Calculated properties

We ran r²SCAN+rVV10 on the reaction Ru(tmm)(CO)3 → Ru(tmm)(CO)2* + CO (Ru(tmm)(CO)3 = tricarbonyl(trimethylenemethane)ruthenium) at a full inhibitor layer of trichloro(propyl)silane (bound by Si(nPr)Cl3 + H* → SiC3H7Cl2* + HCl; 2.6 per nm²), less one molecule per cell, on non-crystalline Si<sub>3</sub>N<sub>4</sub> with 4.3 surface NH<sub>2</sub> and 4.3 surface NH per square nanometer (A = 1.16 nm² per cell) (remark: an unconfirmed saddle; one patch of a glass that a learned potential made; the slab has a lower form) and found that its Bader charge of the reacting N atom at the transition state is -1.57 e, its Bader charge of the reacting Ru atom at the transition state is 0.82 e and its Bader charge of the reacting C atom at the transition state is 1.17 e. When the reaction Mo(NtBu)2(NMe2)2 → Mo(NtBu)(NMe2)2* + NtBu* (Mo(NtBu)2(NMe2)2 = bis(tert-butylimido)bis(dimethylamido)molybdenum) at a full inhibitor layer of aniline (bound by aniline → C6H6N* + ½ H2; 2.6 per nm²), less one molecule per cell, on clean molybdenum (110) surface (A = 1.54 nm² per cell) is calculated with r²SCAN+rVV10, the Bader charge of the reacting N atom at the transition state is -1.17 e. We ran r²SCAN+rVV10 on the reaction C3H8(g) → CH(CH3)2* + H* (dissociative adsorption; CH(CH3)2 goes to the Ga adatom and H to the N rest atom) at an adatom and the nearest rest atom (bare Ga and bare N) on bare GaN(000-1)-2×2 surface with Ga adatoms (A = 1.05 nm² per surface cell) and found that its Bader charge of the reacting N atom at the transition state is -1.56 e, its Bader charge of the reacting Ga atom at the transition state is 1.50 e, its Bader charge of the reacting C atom at the transition state is -0.31 e and its Bader charge of the reacting H atom at the transition state is 0.37 e.